Computed values

| crystal | symmetry | system | theory | remark | σ_p(T = 300 K) for direct multiphonon capture of a hole at a defect of charge -1 [cm²] |
|---|---|---|---|---|---|
| β-Si3N4 | No. 176 | (V_N + O_N) complex, at N sites with 3 Si neighbors (average 1.73 Å) and 3 Si neighbors (average 1.74 Å), spin moment 0 μB in the 0 charge state and 1 μB in the -1 charge state, with the 0 charge state in a metastable structure | r2SCAN + one-dimensional multiphonon theory with HSE06 coupling | other routes probably dominate; such values missed their lab check badly, and real capture can be far faster | 7e-20 |